Simulation summary

We ran r2SCAN+U on Cs2ZnFe3F12 (C2/m) and found that its effective density of states for holes at T = 300 K is 1.2e+21 cm^-3, its splitting between the top valence band and the next same-spin band is 2.70 eV and its splitting between the highest spin-up and highest spin-down valence states is 1.63 eV.
We ran DFT (r2SCAN) on RbSbB2O6 (Cc) and found that its m_h* (10° from a) is 3.2 mₑ, its hole mass along the b-axis is 5.2 mₑ and its hole effective mass at 10° from the normal to the ab plane is 5.6 mₑ.
We ran DFT (r2SCAN) on Yb2Cr2C3 (C2/m) and found that its average atomic basin volume of ytterbium from Bader analysis is 15.1 Å³, its average atomic basin volume of chromium from Bader analysis is 10.3 Å³ and its average atomic basin volume of carbon from Bader analysis is 14.2 Å³.
We ran DFT (r2SCAN) on hexagonal ScSe (P6_3/mmc, no. 194) (remark: metallic, and in good metals electrons carry most of the heat) and found that its electronic thermal conductivity κ_e at 300 K estimated using the Wiedemann-Franz law is 11 W/(m·K), its Pugh's ductility index (B/G) is 1.82, its compressional wave velocity is 5.54 km s⁻¹, its v_t is 3.12 km s⁻¹, its mean sound speed is 3.47 km s⁻¹, its Debye temperature is 378 K and its theoretical minimum κ_L is 0.88 W/(m·K).
We ran r2SCAN with spin–orbit coupling on Li4Ge3SiO10 (P1) and found that its valence-band spin splitting is 0.00 meV and its spin-orbit-induced spin splitting in the conduction band is 0.00 meV.
When orthorhombic NbV6Mo (Amm2, no. 38) is calculated with DFT (r2SCAN), the DOS(E_F) is 1.30 per eV per atom.
When orthorhombic Au3Al2 (Pnma, no. 62) is calculated with DFT (r2SCAN), the Au–Al nearest-neighbor distance is 2.58 Å.
We ran r2SCAN+rVV10 on C10H14N2O4S (P-1) and found that its energy separation between the two highest valence bands is 0.00 eV.
When trigonal K3Ti2NbO8 (P-3m1, no. 164) is calculated with DFT (r2SCAN), the electron band mass is 1.50 mₑ.
We ran r2SCAN+U on V3O4F2 (P1) and found that its m_h* at 26° from [1−10] is 1.8 mₑ, its m_h* at 9° from [111] is 5.6 mₑ and its m_h* at 18° from [01−1] is 7.3 mₑ.
When tetragonal SrAu4GaAl8 (P4mm, no. 99) is calculated with DFT (r2SCAN), the DOS(E_F) is 0.30 per eV per atom.
When tetragonal CsBH4 (P4_2/nmc, no. 137) is calculated with r2SCAN with spin–orbit coupling, the valence-band spin splitting is 0.00 meV, the spin-splitting coefficient α_VB is 0.00 eV Å, the spin-orbit-induced spin splitting in the conduction band is 0.00 meV and the spin-splitting coefficient α for conduction electrons is 0.00 eV Å.
When orthorhombic CoPd3 (Pmm2, no. 25) is calculated with r2SCAN with spin–orbit coupling, the orbital moment μ_L of Co for b-axis magnetisation is 0.089 μB and the orbital moment of Co for c-axis magnetisation is 0.095 μB.
We ran GW (G0W0@r2SCAN) on Y4C3 (I-43d) and found that its calculated minimum direct band gap is 1.07 eV, its Z factor at the valence band edge is 0.74, its quasiparticle weight at the conduction band minimum is 0.77, its calculated E_g (with SOC) is 1.06 eV and its calculated SOC-corrected minimum direct gap is 1.06 eV.
We ran DFT (r2SCAN) on tetragonal Hf4CoAg (P4/mmm, no. 123) and found that its shear elastic modulus is 63.3 GPa, its Young modulus is 163 GPa, its Poisson's ratio σ is 0.28, its density is 12.7 g/cc, its incompressibility K is 125 GPa and its universal anisotropy factor A_U is 0.58.
When monoclinic CePuBr6 (C2/m, no. 12) is calculated with r2SCAN+rVV10, the magnetization M is 0.75 μ_B/atom.